First-principles data

We ran r2SCAN on TaNi4Zn3 (space group P4/mmm, #123) and found that its Vzz at the Ta nucleus is -4.68 ×10²¹ V/m², its EFG asymmetry parameter η at the Ta site is 0.00, its absolute value of eQV_zz/h at the tantalum nucleus is 358 MHz and its frequency of the uppermost Ta NQR line is 76.8 MHz.
We ran r2SCAN on Ni3RuAl4 (space group P4/mmm, #123) and found that its Vzz at the Ru nucleus is 5.76 ×10²¹ V/m², its EFG asymmetry parameter η at the Ru site is 0.00, its absolute value of eQV_zz/h at the ruthenium nucleus is 64.1 MHz and its frequency of the uppermost Ru NQR line is 19.2 MHz.
When ZrTi7Ni5 (space group Imm2) is calculated with r2SCAN, the Vzz at the Zr nucleus is 0.88 ×10²¹ V/m², the EFG asymmetry parameter η at the Zr site is 0.47, the absolute value of eQV_zz/h at the zirconium nucleus is 3.73 MHz and the frequency of the uppermost Zr NQR line is 1.08 MHz.
We ran r2SCAN on Zr2TaNi (space group P4/mmm, #123) and found that its Vzz at the Zr nucleus is -2.56 ×10²¹ V/m², its EFG asymmetry parameter η at the Zr site is 0.00, its absolute value of eQV_zz/h at the zirconium nucleus is 10.9 MHz, its frequency of the uppermost Zr NQR line is 3.27 MHz, its Vzz at the Ta nucleus is 0.67 ×10²¹ V/m² and its EFG asymmetry parameter η at the Ta site is 0.00.